Computed values

antiparallel bilayer PtS₂ sliding from AbC AcB to AbC BaC stacking, compressive normal stress of 8 GPa across the layers, letters run bottom to top, capital letters denote anions
functional: LDA
remark: the same calculation in r2SCAN+rVV10 missed its lab check
width of a shear domain wall (Frenkel-Kontorova model): 1.63 nm

parallel bilayer WS₂ on the sliding pathway with initial state AbA BcB and final state AbA CaC, compressive normal stress of 8 GPa across the layers, letters run bottom to top, capital letters denote anions
functional: LDA
remark: the same calculation in r2SCAN+rVV10 missed its lab check
width of a shear domain wall (Frenkel-Kontorova model): 2.02 nm

parallel bilayer MoSe₂ on the sliding pathway with initial state AbA BcB and final state AbA CaC, compressive normal stress of 4 GPa across the layers, letters run bottom to top, capital letters denote anions
functional: LDA
remark: the same calculation in r2SCAN+rVV10 missed its lab check
width of a shear domain wall (Frenkel-Kontorova model): 2.22 nm

parallel BN bilayer along the Ab Bc → Ab Ca sliding path, strain: -1% biaxial, stacking order: bottom → top, anions: uppercase
functional: r2SCAN+rVV10
remark: this method missed its lab check
width of a shear domain wall (Frenkel-Kontorova model): 6.94 nm